Computed values

Within PBEsol on r2SCAN geometries, an excess Zn atom in non-crystalline Ru72B28 (largest-void insertion with ionic relaxation, mean of the per-site values) (remark: the same calculation in r2SCAN missed its lab check; a learned potential made the glass; some hops end in hardly any well; single hops understate the barrier to diffusion) is found to have a minimum single-hop barrier of 1.52 eV.
Within PBEsol on r2SCAN geometries, an excess Ti atom in non-crystalline Hf41Si11N48 (largest-void insertion with ionic relaxation, mean of the per-site values) (remark: the same calculation in r2SCAN missed its lab check; a learned potential made the glass; some hops end in hardly any well; single hops understate the barrier to diffusion) is found to have a minimum single-hop barrier of 1.21 eV and a dissolution energy at the saddle point of the lowest-barrier hop, relative to bulk Ti of 0.60 eV.